Calculated properties

compound; symmetry; theory; result
HfTaTe4; No. 12; r2SCAN+rVV10; "nearest neighbours (Ta–Te) 2.81 Å; nearest neighbours (Hf–Te) 2.86 Å"
BaZn2GaAl; No. 119; r²SCAN; "nearest neighbours (Zn–Al) 2.65 Å; nearest neighbours (Zn–Ga) 2.65 Å; nearest neighbours (Ba–Zn) 3.39 Å"
Sr2Ga5Ge; No. 63; r²SCAN; "nearest neighbours (Ga–Ga) 2.48 Å; nearest neighbours (Ga–Ge) 2.54 Å; nearest neighbours (Sr–Ga) 3.21 Å; nearest neighbours (Sr–Ge) 3.33 Å"
Cu4Ag; No. 129; r²SCAN; "nearest neighbours (Cu–Cu) 2.48 Å; nearest neighbours (Ag–Ag) 2.72 Å"
Ti2Ge; No. 62; r²SCAN; nearest neighbours (Ti–Ge) 2.57 Å
MgB2O(OH)6; No. 86; r²SCAN; "nearest neighbours (H–O) 0.97 Å; nearest neighbours (B–O) 1.45 Å; nearest neighbours (Mg–O) 2.07 Å"
VNi5; No. 12; r²SCAN; "nearest neighbours (Ni–Ni) 2.45 Å; nearest neighbours (V–Ni) 2.45 Å"
C10H8N2O4Zn; No. 2; r2SCAN+rVV10; "nearest neighbours (H–C) 1.08 Å; nearest neighbours (C–O) 1.27 Å; nearest neighbours (N–O) 1.34 Å; nearest neighbours (Zn–O) 2.04 Å"
K7O2ICl2; I4/mmm; r2SCAN+rVV10; "nearest neighbours (K–O) 2.49 Å; nearest neighbours (K–Cl) 3.12 Å; nearest neighbours (K–I) 3.64 Å"
Co3FeN4; I-42m; r²SCAN; "nearest neighbours (Fe–N) 1.79 Å; nearest neighbours (Co–N) 1.85 Å"
Ta5Cr4Ru; No. 123; r²SCAN; "nearest neighbours (Ta–Cr) 2.65 Å; nearest neighbours (Ta–Ru) 2.73 Å"
NpPuS3; No. 62; r²SCAN; "nearest neighbours (Pu–S) 2.79 Å; nearest neighbours (Np–S) 2.81 Å"